crystal; space group; theory; remark; alloy formation enthalpy from the Cm parent compounds Li2CdSiSe3Te and Li2CdSiS3Te [meV atom⁻¹]
CdLi2SiSeS2Te; No. 1; HSE; doubtful: it includes the strain energy of another functional's geometry; -2.334